Q: What does r2SCAN+rVV10 give for hexagonal DyHCl<sub>2</sub> (#194)?
A: The bulk modulus is 33 GPa.

Task: estimate the Meep, on r2SCAN result for orthorhombic YMg<sub>4</sub>Cu (#65).
Answer: wire-grid extinction ratio at 193 nm 0.9 dB and wire-grid transmittance at 193 nm 19 %

Task: estimate the DFT (r2SCAN) result for cubic CePt<sub>3</sub> (#221).
Answer: net magnetic moment 0.00 μB per atom

Task: estimate the r2SCAN+U result for monoclinic Rb<sub>2</sub>CrO<sub>3</sub> (#15).
Answer: theoretical least direct gap 1.81 eV and theoretical band gap with spin-orbit coupling 1.79 eV